Calculations on a fluorine-for-oxygen substitution paired with a sodium-for-zinc substitution in B4 zinc oxide (charge 0, Cs symmetry, local vibrational mode: the highest of 2, shared by the defect's F and Na, in a phonon gap) with PBEsol at r²SCAN's lattice (remark: its lab check passed, but had no case like this) yield a harmonic wavenumber of 307 cm-1.
Calculations on a freestanding HfO2 membrane with (101) faces and 8 cation layers, derived from the polar oIII polymorph (Pca2_1) (polar c direction, ε∥ = -1.5% (biaxial), both faces bare) with LDA on r²SCAN+rVV10 geometries (remark: not checked against measurements) yield an energy of the equally strained crystal that it was cut from relative to the bulk monoclinic (P21/c) phase without strain of 49.6 meV per cation.